Q: What does PBEsol give for a single Sn atom adsorbed on Ir(111) (unreacted with the surface) (remark: the same calculation in r2SCAN+rVV10 missed its lab check; the program warned about an electronic state)?
A: The energy gain on adsorption of an isolated atom, E(slab) + E(free atom) − E(adatom/slab) is 4.97 eV.

Task: estimate the PBEsol result for an individual Mg adatom on the bare Ta-terminated (0001) face of θ-phase TaN (unreacted with the surface) (remark: the same calculation in r2SCAN+rVV10 missed its lab check).
Answer: energy gain on adsorption of an isolated atom, E(slab) + E(free atom) − E(adatom/slab) 2.41 eV

Q: What does HSE06+D3(BJ)//r2SCAN+rVV10 give for an isolated Ir adatom on clean m-WO3(001) (unreacted with the surface) (remark: the same calculation in r2SCAN+rVV10 missed its lab check; an atom lies within the surface)?
A: The energy gain on adsorption of an isolated atom, E(slab) + E(free atom) − E(adatom/slab) is 3.00 eV.

Q: What does rev-vdW-DF2 give for a single W adatom on bare Si0.5Ge0.5(100), with buckled dimers (p(2×2)) (including any reaction with the surface) (remark: the same calculation in r2SCAN+rVV10 missed its lab check; may include a change of the surface itself; it reacts with the surface, and a lower structure may well be missing)?
A: The energy gain on adsorption of an isolated atom, E(slab) + E(free atom) − E(adatom/slab) is 5.85 eV.